Calculated properties

bromellite (beryllium oxide), W interstitial defect | r²SCAN (remark: this charge state isn't settled) | dNN(W–Be) at q = 0: 2.08 Å | dNN(W–Be) at q = -2: 2.07 Å | dNN(W–Be) at q = -4: 1.99 Å